First-principles data

When PbSrTi$_{2}$O$_{6}$ in P4/mmm, #123 (at 10 GPa) is calculated with r2SCAN, the volume change is -4.629 %.
When PtPdSi$_{2}$ in Cc, #9 (+3% biaxial strain in the (010) plane) is calculated with MACE-MPA-0 (machine-learned potential), the average volume per atom is 15.4 Å^3/atom.